Calculated properties

With PBEsol+DMFT, we obtain for tetragonal tungsten chromium palladium nitride (W₂CrPdN) in #123 a largest long-lived d-shell local moment in the paramagnetic state of 0.767 Bohr magnetons, a maximum short-time (τ = 0) d-shell moment of 2.143 Bohr magnetons and a mass enhancement m*/m of 1.403.

With PBEsol+DMFT, we obtain for neutral Oᵢ in monoclinic Sr₂CuP₂O₈ in #12 (calculated in a cell of 26 atoms) (remark: not the ground state) a largest long-lived d-shell local moment in the paramagnetic state of 0.859 Bohr magnetons and a maximum short-time (τ = 0) d-shell moment of 0.938 Bohr magnetons.